First-principles data

an O vacancy with added F near the interface of amorphous HfO2 on amorphous Al2O3, 1.9 Å into the amorphous HfO2 from interface 1
functional: HISS
remark: one site in one model; a metastable level in HSE06; a nearby site is lower; a lower state of another sort isn't counted; the same calculation in HSE06 missed its lab check
Fermi level above the amorphous HfO2 VBM at which charge states +1 and 0 have equal formation energy: 5.13 eV